Relaxed structures from a DFT study of CH3O adsorbed on Mo(321) precovered with 5.4 I per nm²

They can include metastable forms and reference structures, such as a clean host or a free molecule. Learned potentials proposed many of the starting structures, and made any amorphous part.

A slab (CH3I6Mo66O), relaxed in rev-vdW-DF2 with the first 30 atoms held:
77
Lattice="9.9571 0 0 -1.9914 11.1768 0 0 0 25" pbc="T T F"
Mo 0 0 6
Mo 7.966 1.863 6
Mo 5.974 3.726 6
Mo 3.983 5.588 6
Mo 1.991 7.451 6
Mo 0 9.314 6
Mo 2.987 0.532 6.841
Mo 0.996 2.395 6.841
Mo 8.961 4.258 6.841
Mo 6.97 6.121 6.841
Mo 4.978 7.983 6.841
Mo 2.987 9.846 6.841
Mo 5.974 1.065 7.683
Mo 3.983 2.927 7.683
Mo 1.991 4.79 7.683
Mo 0 6.653 7.683
Mo 7.966 8.516 7.683
Mo 5.974 10.379 7.683
Mo 8.961 1.597 8.525
Mo 6.97 3.46 8.525
Mo 4.978 5.322 8.525
Mo 2.987 7.185 8.525
Mo 0.996 9.048 8.525
Mo -0.996 10.911 8.525
Mo 3.983 0.266 9.366
Mo 1.991 2.129 9.366
Mo 0 3.992 9.366
Mo 7.966 5.854 9.366
Mo 5.974 7.717 9.366
Mo 3.983 9.58 9.366
Mo 6.983 0.799 10.231
Mo 4.994 2.659 10.219
Mo 2.998 4.532 10.229
Mo 1.022 6.381 10.209
Mo -0.964 8.253 10.208
Mo 6.988 10.108 10.209
Mo 7.981 3.17 11.036
Mo 2.057 8.767 11.049
Mo 0.045 10.648 11.048
Mo 0.031 1.311 11.079
Mo 6.012 5.021 11.069
Mo 4.022 6.913 11.05
Mo 5.005 0.011 11.895
Mo 2.992 1.863 11.894
Mo 0.983 3.72 11.886
Mo -0.982 5.562 11.885
Mo 7.001 7.433 11.883
Mo 5.016 9.32 11.897
Mo 3.987 4.205 12.732
Mo 0.062 7.967 12.663
Mo 7.976 9.797 12.734
Mo 7.97 0.503 12.772
Mo 5.937 2.341 12.804
Mo 2.025 6.079 12.781
Mo 1.016 10.39 13.424
Mo 1.025 1.111 13.521
Mo 8.926 2.925 13.495
Mo 6.973 4.766 13.486
Mo 5.012 6.701 13.463
Mo 2.999 8.578 13.509
Mo 8.062 7.165 14.233
Mo 1.956 3.358 14.321
Mo -0.053 5.429 14.296
Mo 5.975 9.03 14.284
Mo 3.998 1.649 14.396
Mo 3.993 10.818 14.436
I -0.914 10.108 15.477
I 1.976 6.98 15.635
O 4.826 0.499 15.901
I 6.233 5.958 16.014
I -0.363 3.363 16.215
I 3.546 3.368 16.611
I 5.45 10.011 16.802
C 4.31 0.033 17.15
H 2.261 10.111 17.144
H 3.308 0.454 17.311
H 4.975 0.365 17.962

A slab (CH3I6Mo66O), relaxed in rev-vdW-DF2 with the first 30 atoms held:
77
Lattice="9.9571 0 0 -1.9914 11.1768 0 0 0 25" pbc="T T F"
Mo 0 0 6
Mo 7.966 1.863 6
Mo 5.974 3.726 6
Mo 3.983 5.588 6
Mo 1.991 7.451 6
Mo 0 9.314 6
Mo 2.987 0.532 6.841
Mo 0.996 2.395 6.841
Mo 8.961 4.258 6.841
Mo 6.97 6.121 6.841
Mo 4.978 7.983 6.841
Mo 2.987 9.846 6.841
Mo 5.974 1.065 7.683
Mo 3.983 2.927 7.683
Mo 1.991 4.79 7.683
Mo 0 6.653 7.683
Mo 7.966 8.516 7.683
Mo 5.974 10.379 7.683
Mo 8.961 1.597 8.525
Mo 6.97 3.46 8.525
Mo 4.978 5.322 8.525
Mo 2.987 7.185 8.525
Mo 0.996 9.048 8.525
Mo -0.996 10.911 8.525
Mo 3.983 0.266 9.366
Mo 1.991 2.129 9.366
Mo 0 3.992 9.366
Mo 7.966 5.854 9.366
Mo 5.974 7.717 9.366
Mo 3.983 9.58 9.366
Mo 6.993 0.798 10.212
Mo 5.002 2.66 10.215
Mo 3.004 4.536 10.209
Mo 1.01 6.391 10.226
Mo -0.981 8.246 10.207
Mo 6.993 10.112 10.227
Mo 6 5.045 11.034
Mo 0.043 1.324 11.062
Mo 8.008 3.179 11.068
Mo 4.018 6.908 11.07
Mo 2.026 8.769 11.073
Mo 0.05 10.627 11.057
Mo 3.016 1.871 11.818
Mo 1.018 3.715 11.91
Mo -0.994 5.587 11.866
Mo 6.985 7.445 11.925
Mo 4.991 9.309 11.872
Mo 3.02 11.163 11.922
Mo 5.976 2.373 12.738
Mo 2.003 6.06 12.731
Mo 7.987 9.817 12.704
Mo 7.979 0.472 12.767
Mo 4.002 4.22 12.753
Mo -0.004 7.913 12.769
Mo 1.019 1.057 13.48
Mo 8.977 3.021 13.504
Mo 6.972 4.808 13.491
Mo 4.984 6.653 13.48
Mo 0.99 10.519 13.485
Mo 2.992 8.523 13.559
Mo 3.986 1.645 14.316
Mo 2.094 3.374 14.268
Mo 7.994 7.179 14.338
Mo 5.918 9.081 14.339
Mo 4.034 10.863 14.315
Mo -0.058 5.282 14.354
I 9.022 1.018 15.533
I 0.705 8.623 15.482
O 7.368 8.567 15.758
I 4.21 7.463 16.067
I 7.625 5.011 16.244
I 5.093 0.886 16.732
I 1.552 4.574 16.655
C 7.372 8.644 17.179
H -1.549 8.766 17.532
H 6.78 9.515 17.501
H 6.943 7.73 17.62

A slab (CH3I6Mo66O), relaxed in rev-vdW-DF2 with the first 30 atoms held:
77
Lattice="9.9571 0 0 -1.9914 11.1768 0 0 0 25" pbc="T T F"
Mo 0 0 6
Mo 7.966 1.863 6
Mo 5.974 3.726 6
Mo 3.983 5.588 6
Mo 1.991 7.451 6
Mo 0 9.314 6
Mo 2.987 0.532 6.841
Mo 0.996 2.395 6.841
Mo 8.961 4.258 6.841
Mo 6.97 6.121 6.841
Mo 4.978 7.983 6.841
Mo 2.987 9.846 6.841
Mo 5.974 1.065 7.683
Mo 3.983 2.927 7.683
Mo 1.991 4.79 7.683
Mo 0 6.653 7.683
Mo 7.966 8.516 7.683
Mo 5.974 10.379 7.683
Mo 8.961 1.597 8.525
Mo 6.97 3.46 8.525
Mo 4.978 5.322 8.525
Mo 2.987 7.185 8.525
Mo 0.996 9.048 8.525
Mo -0.996 10.911 8.525
Mo 3.983 0.266 9.366
Mo 1.991 2.129 9.366
Mo 0 3.992 9.366
Mo 7.966 5.854 9.366
Mo 5.974 7.717 9.366
Mo 3.983 9.58 9.366
Mo 6.994 0.797 10.216
Mo 4.992 2.664 10.2
Mo 3.003 4.521 10.232
Mo 1.018 6.38 10.207
Mo -0.97 8.248 10.209
Mo 6.984 10.105 10.212
Mo 4.019 6.904 11.045
Mo 0.05 10.639 11.045
Mo 0.041 1.32 11.078
Mo 7.998 3.173 11.07
Mo 6.019 5.026 11.078
Mo 2.047 8.764 11.057
Mo 3.021 1.841 11.899
Mo 1.006 3.723 11.889
Mo 8.965 5.553 11.904
Mo 6.99 7.423 11.897
Mo 5.013 9.303 11.906
Mo 3.026 11.164 11.857
Mo 5.977 2.35 12.716
Mo 3.977 4.207 12.735
Mo 0.056 7.97 12.656
Mo 7.984 9.793 12.733
Mo 8.01 0.498 12.758
Mo 2.028 6.072 12.784
Mo 1.032 1.081 13.493
Mo 4.996 6.694 13.461
Mo 2.981 8.543 13.486
Mo 1.023 10.388 13.484
Mo 8.975 2.93 13.596
Mo 6.95 4.793 13.568
Mo 8.041 7.178 14.246
Mo 3.971 1.566 14.292
Mo 1.946 3.312 14.338
Mo -0.062 5.458 14.268
Mo 5.934 9.05 14.325
Mo 4.029 10.914 14.304
I 6.887 2.324 15.464
O 0.138 3.758 15.501
I -1.051 10.06 15.505
I 2.019 6.898 15.649
I 6.141 6.104 16.077
I 3.22 2.583 16.771
I 4.808 9.855 16.8
C -0.163 3.692 16.907
H 8.79 4.109 17.084
H -0.128 2.643 17.236
H 0.583 4.279 17.462

A slab (CH3I6Mo66O), relaxed in rev-vdW-DF2 with the first 30 atoms held:
77
Lattice="9.9571 0 0 -1.9914 11.1768 0 0 0 25" pbc="T T F"
Mo 0 0 6
Mo 7.966 1.863 6
Mo 5.974 3.726 6
Mo 3.983 5.588 6
Mo 1.991 7.451 6
Mo 0 9.314 6
Mo 2.987 0.532 6.841
Mo 0.996 2.395 6.841
Mo 8.961 4.258 6.841
Mo 6.97 6.121 6.841
Mo 4.978 7.983 6.841
Mo 2.987 9.846 6.841
Mo 5.974 1.065 7.683
Mo 3.983 2.927 7.683
Mo 1.991 4.79 7.683
Mo 0 6.653 7.683
Mo 7.966 8.516 7.683
Mo 5.974 10.379 7.683
Mo 8.961 1.597 8.525
Mo 6.97 3.46 8.525
Mo 4.978 5.322 8.525
Mo 2.987 7.185 8.525
Mo 0.996 9.048 8.525
Mo -0.996 10.911 8.525
Mo 3.983 0.266 9.366
Mo 1.991 2.129 9.366
Mo 0 3.992 9.366
Mo 7.966 5.854 9.366
Mo 5.974 7.717 9.366
Mo 3.983 9.58 9.366
Mo 6.982 0.812 10.205
Mo 5.001 2.657 10.223
Mo 3.022 4.522 10.212
Mo 1.008 6.384 10.201
Mo -0.98 8.251 10.232
Mo 6.988 10.115 10.208
Mo 0.036 10.631 11.024
Mo 0.046 1.3 11.057
Mo 8.013 3.186 11.081
Mo 6.03 5.044 11.059
Mo 4.016 6.917 11.059
Mo 2.036 8.763 11.081
Mo 3.025 1.858 11.915
Mo 1.014 3.699 11.857
Mo -0.974 5.593 11.911
Mo 6.987 7.458 11.874
Mo 4.986 9.306 11.874
Mo 3.013 11.16 11.903
Mo 8.013 0.485 12.7
Mo 3.99 4.214 12.731
Mo 1.997 6.074 12.71
Mo -0.005 7.965 12.735
Mo 6 2.367 12.767
Mo 7.981 9.762 12.78
Mo 1.022 1.045 13.45
Mo 5.018 6.681 13.448
Mo 9.009 2.997 13.507
Mo 6.963 4.871 13.512
Mo 0.97 10.397 13.468
Mo 2.981 8.533 13.595
Mo 3.952 10.863 14.218
Mo 1.994 3.524 14.301
Mo 0.017 5.271 14.275
Mo 6.028 9.079 14.297
Mo 3.934 1.619 14.356
Mo 7.937 7.159 14.444
I 8.983 0.75 15.454
I 3.062 6.208 15.478
I 6.066 3.177 15.608
O -0.646 6.359 15.847
I 2.02 9.935 16.088
I 2.479 2.39 16.798
I 6.601 8.078 16.817
C -0.553 6.105 17.25
H 0.361 5.524 17.45
H 8.527 5.535 17.595
H -0.505 7.064 17.789
